| compound | symmetry | functional | remark | mixing energy relative to AgZn and AgLi in the Pm-3m structure [meV atom⁻¹] |
|---|---|---|---|---|
| intermetallic Ag$_4$Li$_3$Zn | Im-3m, No. 229 | LDA | doubtful: it includes the strain energy of another functional's geometry | -35.04 |
| intermetallic Ag$_2$LiZn | P4/mmm, No. 123 | PET-OMat-S (machine-learned potential) | - | -49.01 |